Calculated properties

compound  symmetry  method  result
MgZnO2  Pmc21  r2SCAN  rms displacement at 298 K (Mg, a) 0.077 Å; rms displacement at 298 K (Mg, b) 0.079 Å; rms displacement at 298 K (Mg, c) 0.084 Å; rms displacement at 298 K (Zn, a) 0.082 Å; rms displacement at 298 K (Zn, b) 0.080 Å; rms displacement at 298 K (Zn, c) 0.084 Å
BaCa2AgF8  P-1, #2  r2SCAN  rms displacement at 298 K (Ag, a) 0.112 Å; rms displacement at 298 K (Ag, b) 0.108 Å; rms displacement at 298 K (Ag, c) 0.099 Å; rms displacement at 298 K (Ba, a) 0.090 Å; rms displacement at 298 K (Ba, b) 0.092 Å; rms displacement at 298 K (Ba, c) 0.101 Å
Sr3Gd4O9  R3, #146  r2SCAN  rms displacement at 298 K (Sr, c) 0.105 Å; rms displacement at 298 K (Sr, perpendicular to c) 0.089 Å; rms displacement at 298 K (Gd, c) 0.072 Å; rms displacement at 298 K (Gd, perpendicular to c) 0.072 Å; rms displacement at 298 K (O, c) 0.107 Å; rms displacement at 298 K (O, perpendicular to c) 0.100 Å
olivine-type Mg2SiS4  Pnma  r2SCAN  rms displacement at 298 K (S, a) 0.094 Å; rms displacement at 298 K (S, b) 0.094 Å; rms displacement at 298 K (S, c) 0.085 Å
Na2Mg(CO3)2  R-3, #148  r2SCAN  rms displacement at 298 K (O, c) 0.118 Å; rms displacement at 298 K (O, perpendicular to c) 0.098 Å
CdIn2SnAs4  I-42m, #121  r2SCAN+rVV10  rms displacement at 298 K (Cd, c) 0.132 Å; rms displacement at 298 K (Cd, perpendicular to c) 0.129 Å; rms displacement at 298 K (In, c) 0.115 Å; rms displacement at 298 K (In, perpendicular to c) 0.114 Å; rms displacement at 298 K (Sn, c) 0.100 Å; rms displacement at 298 K (Sn, perpendicular to c) 0.104 Å
Ca6Te5  C2/m, #12  r2SCAN+rVV10  rms displacement at 298 K (Ca, a) 0.120 Å; rms displacement at 298 K (Ca, b) 0.119 Å; rms displacement at 298 K (Ca, c) 0.121 Å; rms displacement at 298 K (Te, a) 0.105 Å; rms displacement at 298 K (Te, b) 0.105 Å; rms displacement at 298 K (Te, c) 0.106 Å
CdCl2-type CdBr2  -  r2SCAN+rVV10  rms displacement at 298 K (Cd, c) 0.182 Å; rms displacement at 298 K (Cd, perpendicular to c) 0.124 Å; rms displacement at 298 K (Br, c) 0.143 Å; rms displacement at 298 K (Br, perpendicular to c) 0.134 Å
3R-TaSe2  R3m  r2SCAN+rVV10  rms displacement at 298 K (Ta, c) 0.093 Å; rms displacement at 298 K (Ta, perpendicular to c) 0.073 Å; rms displacement at 298 K (Se, c) 0.090 Å; rms displacement at 298 K (Se, perpendicular to c) 0.082 Å
Ca2MgSn3Te6  C2/m, #12  r2SCAN+rVV10  rms displacement at 298 K (Ca, a) 0.116 Å; rms displacement at 298 K (Ca, b) 0.108 Å; rms displacement at 298 K (Ca, c) 0.110 Å; rms displacement at 298 K (Mg, a) 0.132 Å; rms displacement at 298 K (Mg, b) 0.156 Å; rms displacement at 298 K (Mg, c) 0.161 Å
tetragonal Nb5Ge3  -  r2SCAN  rms displacement at 298 K (Nb, c) 0.061 Å; rms displacement at 298 K (Nb, perpendicular to c) 0.059 Å; rms displacement at 298 K (Ge, c) 0.066 Å; rms displacement at 298 K (Ge, perpendicular to c) 0.058 Å
BaSrSn  Pnma, #62  r2SCAN  rms displacement at 298 K (Sn, a) 0.181 Å; rms displacement at 298 K (Sn, b) 0.135 Å; rms displacement at 298 K (Sn, c) 0.129 Å